Computed values

r2SCAN+rVV10 run on perovskite BaTiO₃ with 4 K for Ba and 4 Ta for Ti per 8 formula units, single SQS cell, no applied stress, Cc space group (remark: not checked against measurements) finished: effective number of nearest neighbors around K = 11.9, maximum atomic displacement of K relative to its ideal position = 0.08 Å, mean Ti–X distance (X = bonded atom) = 1.942 Å, smallest nearest-neighbor distance around Ti = 1.797 Å, effective number of nearest neighbors around Ti = 4.9, maximum atomic displacement of Ti relative to its ideal position = 0.22 Å